First-principles data

- Ce2ThO6 [Immm]: HSE06, with a core hole and no reference average O 1s core-electron binding energy (CEBE) computed with a core hole in HSE06 525.85 eV
- Ti9SnO20 [No. 82], element: O: HSE06, with a core hole and no reference average O 1s core-electron binding energy (CEBE) computed with a core hole in HSE06 526.28 eV
- RbLiCeO3 [Cmcm]: HSE06, with a core hole and no reference average O 1s core-electron binding energy (CEBE) computed with a core hole in HSE06 525.85 eV
- GaTiTaO6 [P42nm]: HSE06, with a core hole and no reference average O 1s core-electron binding energy (CEBE) computed with a core hole in HSE06 526.91 eV